With HSE06, we obtain for a Fe–N defect pair (Fe_Ga–N_i) in wurtzite GaN (charge +1, spin 5/2, about C1 symmetry, nucleus: Ga with 4 N at 1.93 to 1.96 Å, 3.17 Å from the atom with the most spin) (remark: a state with opposed spins is lower; not HSE06's ground state; the isotropic part lacks core polarization) a ⁶⁹Ga A-tensor eigenvalue of least magnitude of 4.96 MHz, a ⁶⁹Ga A-tensor eigenvalue of intermediate magnitude of 5.54 MHz and a gallium-69 hyperfine parameter along the principal axis of strongest coupling of 8.13 MHz. With HSE06, we obtain for Tc replacing Ga in monoclinic Ga2O3 (charge +2, spin 1, on the Ga site with 6 O at a mean 2.00 Å, about C1 symmetry, nucleus: Ga with 6 O at 1.91 to 2.16 Å, 3.14 Å from the atom with the most spin) (remark: the isotropic part lacks core polarization) a ⁶⁹Ga A-tensor eigenvalue of least magnitude of 40.3 MHz, a ⁶⁹Ga A-tensor eigenvalue of intermediate magnitude of 40.6 MHz and a gallium-69 hyperfine parameter along the principal axis of strongest coupling of 46.1 MHz.